Simulation summary

Y3Gd5O12 (space group I2_12_12_1) was studied in r2SCAN, with HSE06's ε∞, where its static relative permittivity equals 13.4.
Within r2SCAN meta-GGA, Cr2Ti2C3 (space group R-3m) is found to have a bulk modulus of 162 GPa.
Within r2SCAN+rVV10, Mg2Cd3Se5 (space group Cmc21) is found to have a density ρ of 4.73 g/cc, a formation energy ΔEcp relative to the most competing phases of 10 meV atom⁻¹ and a cohesive energy per atom of 3.13 eV per atom.
Within r2SCAN meta-GGA, Nb7RaO9 (space group P4/mmm) is found to have a magnetization M of 0.00 μB/atom.
Within r2SCAN, with independent particles, CuSc2Si2 (space group C2/m) is found to have an imaginary part of the film's refractive index at 193 nm of 2.33 and a 193 nm refractive index (RI) of the film of 1.69.
Within r2SCAN+U, with HSE06's ε∞, Mo2ScZn3O8 (space group P-1) is found to have a static relative permittivity of 14.2.
CsCl-type PdSc was studied in linear response in r2SCAN, where its EPC constant λ (r2SCAN, SOC-corrected where applicable) equals 0.35.
Tl5As (space group C2/m) was studied in r2SCAN meta-GGA, where its E_form equals 0.01 eV per atom.